crystal	symmetry	case	method	remark	conduction band minimum below the vacuum level [eV]
InSe₃	P1, triclinic	isolated sheet, 1L nanosheet	r²SCAN+D3(BJ)	doubtful	4.08
InGa4As4Sb	Cm	(010) surface, 4.1 Å film	HSE06	-	3.49
ZrTiTe₃ (010) surface	P2₁/m, monoclinic	t_film = 7.6 Å	HSE06	-	4.48
In₂HfO₅	-	thin (001)-oriented layer, slab thickness of about 11 Å, indexed in the ordered cell, In atoms nearest the surface replaced with V	r2SCAN	-	3.57